Simulation summary

compound & system & functional & remark & core-level C 1s binding-energy shift (relative to C bonded to 3 H and C in gaseous Ni(acac)2) [eV] \\
\hline
OH-terminated α-cristobalite SiO2(101) bearing 4.9 single Si–OH groups per square nanometer & C atom (in a molecule with no bond to the surface; bonded to 3 H and C; one of 4 alike) of intact adsorbed Ni(acac)2, coverage 0.61 per nm² & PBEsol ΔSCF on r2SCAN+rVV10 geometries & not checked against measurements & 0.21 \\